| Formula | Space group | Method | Computed E_g [eV] |
|---|---|---|---|
| Sn2SiGeTe8 | Pmmm | HSE06 | 0.00 |
| ordered Sn0.25Si0.75O2 | C2 | RPBE | 3.54 |